Calculated properties

According to r²SCAN+rVV10, an unsupported (-111) nanosheet comprising 6 cationic layers of m-ZrO2 (P21/c) (bare slab, 1 Mg_Zr + 1 V_O per 44 Å² cell, Mg in the 2nd cation layer) (remark: this method missed its lab check; includes a move of the O vacancy to the surface) has an E_seg relative to the middle of the film (negative means favorable) of -0.740 eV per Mg.